Computed values

gaseous MgEt2, name: diethylmagnesium by G0W0@ωB97X-D3(BJ)//ωB97X-D3(BJ) (remark: not checked against measurements) → E_B of occupied level 8 (numbered from the HOMO, degenerate levels grouped) 23.3 eV
gaseous Al(NEtMe)3, name: tris(ethylmethylamido)aluminium by G0W0@ωB97X-D3(BJ)//ωB97X-D3(BJ) (remark: not checked against measurements) → E_B of occupied level 8 (numbered from the HOMO, degenerate levels grouped) 13.7 eV, E_B of occupied level 9 (numbered from the HOMO, degenerate levels grouped) 13.9 eV, E_B of occupied level 10 (numbered from the HOMO, degenerate levels grouped) 14.3 eV, E_B of occupied level 11 (numbered from the HOMO, degenerate levels grouped) 14.6 eV, E_B of occupied level 12 (numbered from the HOMO, degenerate levels grouped) 15.4 eV, E_B of occupied level 13 (numbered from the HOMO, degenerate levels grouped) 16.0 eV
gaseous ZnEtPh, name: ethyl(phenyl)zinc by G0W0@ωB97X-D3(BJ)//ωB97X-D3(BJ) (remark: not checked against measurements) → E_B of occupied level 8 (numbered from the HOMO, degenerate levels grouped) 13.3 eV, E_B of occupied level 9 (numbered from the HOMO, degenerate levels grouped) 14.2 eV, E_B of occupied level 10 (numbered from the HOMO, degenerate levels grouped) 14.3 eV, E_B of occupied level 11 (numbered from the HOMO, degenerate levels grouped) 14.7 eV, E_B of occupied level 12 (numbered from the HOMO, degenerate levels grouped) 15.1 eV, E_B of occupied level 13 (numbered from the HOMO, degenerate levels grouped) 16.3 eV
gaseous SbMe2(OiPr), name: isopropoxodimethylantimony by G0W0@ωB97X-D3(BJ)//ωB97X-D3(BJ) (remark: not checked against measurements) → E_B of occupied level 8 (numbered from the HOMO, degenerate levels grouped) 14.3 eV, E_B of occupied level 9 (numbered from the HOMO, degenerate levels grouped) 14.7 eV, E_B of occupied level 10 (numbered from the HOMO, degenerate levels grouped) 15.2 eV, E_B of occupied level 11 (numbered from the HOMO, degenerate levels grouped) 15.6 eV, E_B of occupied level 12 (numbered from the HOMO, degenerate levels grouped) 17.3 eV, E_B of occupied level 13 (numbered from the HOMO, degenerate levels grouped) 19.1 eV
gaseous GaCl2(OSiMe3), name: dichloro(trimethylsiloxo)gallium by G0W0@ωB97X-D3(BJ)//ωB97X-D3(BJ) (remark: not checked against measurements) → E_B of occupied level 8 (numbered from the HOMO, degenerate levels grouped) 13.7 eV, E_B of occupied level 9 (numbered from the HOMO, degenerate levels grouped) 14.2 eV, E_B of occupied level 10 (numbered from the HOMO, degenerate levels grouped) 14.7 eV, E_B of occupied level 11 (numbered from the HOMO, degenerate levels grouped) 15.4 eV, E_B of occupied level 12 (numbered from the HOMO, degenerate levels grouped) 17.2 eV, E_B of occupied level 13 (numbered from the HOMO, degenerate levels grouped) 22.2 eV
gaseous InMe2I, name: iododimethylindium by G0W0@ωB97X-D3(BJ)//ωB97X-D3(BJ) (remark: not checked against measurements) → E_B of occupied level 8 (numbered from the HOMO, degenerate levels grouped) 22.0 eV, E_B of occupied level 9 (numbered from the HOMO, degenerate levels grouped) 24.7 eV